Computed values

In$_2$SiTe (I$\bar{4}$2d); r2SCAN+rVV10; 1D u$_{rms}$(In) at 298 K 0.126 Å; 1D u$_{rms}$(Si) at 298 K 0.116 Å; 1D u$_{rms}$(Te) at 298 K 0.113 Å
CsPt2Se3 (R-3m), at 300 K; r2SCAN+rVV10; lattice heat conductivity 2.5 W/(m·K); isotopically pure lattice thermal conductivity 2.6 W/(m·K); lattice thermal conductivity including grain-boundary scattering (100 nm grains) 1.8 W/(m·K); lattice thermal diffusivity 1.8 mm²/s; constant-volume heat capacity 1.42 MJ/(m³ K); heat-capacity-weighted anharmonic linewidth (% of frequency) 0.83